Calculated properties

Task: estimate the r2SCAN+rVV10 result for tetragonal zinc phosphide (100)/cubic zirconium oxysulfide (110).
Answer: work of separation 1.30 J/m^2, shortest distance across the interface 2.05 Å and interface dipole potential step ΔV 0.397 eV

Task: estimate the r2SCAN+rVV10 result for silica(101) (P4_12_12)/monoclinic ditellurium pentoxide (10-1).
Answer: work of separation 2.16 J/m^2, shortest distance across the interface 1.60 Å and interface dipole potential step ΔV 0.817 eV

Task: estimate the r2SCAN+rVV10 with HSE06 band edges result for chalcopyrite silver indium telluride (110) covered by NaCl-type sodium iodide (110).
Answer: hole barrier from NaI into AgInTe2 -1.65 eV and electron barrier from AgInTe2 into NaI 2.02 eV

Task: estimate the r2SCAN+rVV10 result for Im-3m W(110) on R3m InSe(0001).
Answer: shortest distance across the interface 2.50 Å and interface dipole potential step ΔV -0.387 eV

Q: What does r2SCAN+rVV10 with HSE06 band edges give for ruthenium(0001) deposited on β-YF3-type yttrium fluoride (010)?
A: The electron barrier height is 4.05 eV.

Task: estimate the r²SCAN result for an amorphous PrYO3/4H-SiC stack (remark: a learned potential made the glass).
Answer: gate insulator density ρ_ins 5.57 g/cc and high-frequency dielectric constant of the insulator 3.92

Task: estimate the r2SCAN+rVV10 result for delafossite PtCoO2(01-12)/cubic SiGe(110) (remark: this method failed a lab check: work of separation).
Answer: work of separation 2.05 J/m^2

Task: estimate the the RPA on the rivals' mixture (on r2SCAN's orbitals) result for monoclinic SnTi3O8 (#3).
Answer: E_RPA(compound) − E_RPA(competing phases) 5 meV atom⁻¹

Q: What does r2SCAN+rVV10 give for cubic barium selenide (100)/cubic silicon(111), coincidence cell 3?
A: The shortest distance across the interface is 2.45 Å.

Task: estimate the r2SCAN+rVV10 result for Fm-3m NdS(100) on C2/c Li3TaO4(010).
Answer: shortest distance across the interface 2.55 Å and interface dipole potential step ΔV 0.282 eV

Q: What does r2SCAN+rVV10 give for face-centered cubic gold(100)/orthorhombic ruthenium diboride (001), coincidence cell 2?
A: The work of separation is 2.96 J/m^2, the shortest distance across the interface is 2.25 Å and the CPD is 1.59 eV.

Q: What does r2SCAN+rVV10 give for cubic LaZn(110)/cubic LuNiSb(110)?
A: The shortest distance across the interface is 2.48 Å and the interface dipole potential step ΔV is -0.549 eV.

Task: estimate the HSE06 + SOC result for the InGaP (In fraction 0.8125)–In0.5625Ga0.4375As0.5P0.5 heterointerface on a (001) InP substrate.
Answer: electron barrier from In0.8125Ga0.1875P into In0.5625Ga0.4375As0.5P0.5 -0.151 eV, hole barrier from In0.8125Ga0.1875P into In0.5625Ga0.4375As0.5P0.5 -0.218 eV, theoretical band gap Eg of In0.8125Ga0.1875P 1.37 eV and theoretical band gap Eg of In0.5625Ga0.4375As0.5P0.5 1.00 eV

Q: What does r2SCAN+rVV10 give for cubic calcium telluride (100)/orthorhombic perovskite barium titanate (100)?
A: The work of separation is 0.664 J/m^2, the shortest distance across the interface is 2.38 Å and the interface dipole potential step ΔV is 0.323 eV.

Task: estimate the r2SCAN+rVV10 result for body-centered cubic lithium(100)/hexagonal LaZn5(11-21).
Answer: work of separation 1.55 J/m^2, shortest distance across the interface 2.57 Å and CPD -0.816 eV

Task: estimate the HSE06 + SOC result for the SiGe (Ge fraction 0.84375)–germanium heterointerface on a (001) Ge substrate.
Answer: electron barrier from Si0.15625Ge0.84375 into Ge -0.0286 eV, hole barrier from Si0.15625Ge0.84375 into Ge -0.0992 eV, theoretical band gap Eg of Si0.15625Ge0.84375 0.844 eV and theoretical band gap Eg of Ge 0.716 eV